First-principles data

RPBE//rev-vdW-DF2 run on elementary step MoCl2* + * → MoCl* + Cl* on tetragonal MoSi2(112) with Si termination (remark: this method puts whole depositions too far uphill) finished: reaction energy with each species adsorbed separately = -0.37 eV
ωB97M-V//r2SCAN+rVV10 run on SiH2(NMe2)2 adsorbed on bare anatase TiO2(101), molecular adsorption, coverage 0.86 nm⁻² (remark: not checked against measurements; partly dissociated, with a bond stretched by over 18%) finished: binding energy to the surface (negative if bound) = -1.66 eV
r2SCAN+rVV10 + SOC run on Co_W–H_ad complex in free-standing monolayer 2H-WS2 (remark: such values missed their lab check) finished: (1+/0) defect level above the top of the valence band = 0.12 eV, (1+/0) defect level below the bottom of the conduction band = 1.59 eV, vacuum-referenced (+1/0) charge transition level = -5.61 eV, (0/1−) defect level above the top of the valence band = 1.16 eV, (0/1−) defect level below the bottom of the conduction band = 0.55 eV, vacuum-referenced (0/-1) charge transition level = -4.56 eV
r2SCAN on HSE06 geometries run on alpha-quartz silica (space group No. 154), B–Ge defect pair (B_Si–Ge_Si), charge +1, spin 1, about C1 symmetry, nucleus: O with 1 B at 1.43 Å and 1 Ge at 1.79 Å, 2.49 Å from the atom with the most spin (remark: HSE06, which gave the structure, may spread the hole too far) finished: ¹⁷O quadrupolar coupling constant CQ = 6.54 MHz, Voronoi spin population of the atom = 0.410 electrons
r2SCAN ΔSCF on r2SCAN+rVV10 geometries run on bare Si(111), with adatoms and rest atoms (2×2) (remark: the real surface's full reconstruction is left out) finished: interior Si 2p3/2 BE (depth ≈ 4 Å, vs. E_vac, one-point calibration to experiment) = 104.08 eV
HSE06 run on zinc oxide, C atom occupying an O lattice site (C_O), charge 0, spin 1, about C1 symmetry, nucleus: Zn with 3 O at 1.95 to 1.99 Å and 1 C at 2.04 Å, 2.04 Å from the atom with the most spin finished: CQ(⁶⁷Zn) = 7.81 MHz, ηQ = 0.81, Voronoi spin population of the atom = 0.104 electrons, s-orbital spin population in the atom's PAW sphere = 0.016 electrons, Np↑ − Np↓ in the atom's PAW sphere = 0.040 electrons, d-projected spin magnetization within the atom's PAW sphere = 0.039 electrons
scalar-relativistic PBE0 run on an isolated pair of neutral Ne and W atoms, lowest electronic state found, head-on collision, by centre-of-mass energy (remark: not checked against measurements; lacks spin-orbit coupling, which matters here) finished: distance of closest approach r0 at E = 1 eV = 2.163 Å, distance of closest approach r0 at E = 3 eV = 1.781 Å, distance of closest approach r0 at E = 10 eV = 1.474 Å, distance of closest approach r0 at E = 30 eV = 1.225 Å, distance of closest approach r0 at E = 100 eV = 0.942 Å, distance of closest approach r0 at E = 300 eV = 0.718 Å
B3LYP-D4/C-PCM run on third intermediate in the aqueous cleavage of the Si-O bond of SiF3-OB(OH)3⁻ (a cluster model of borosilicate glass) by HF2⁻, 3 further explicit waters, etchant at 1 mol/L, associative path; at this point: adduct (remark: continuum solvation is poor at so high a charge) finished: Si–O distance to the leaving group = 1.894 Å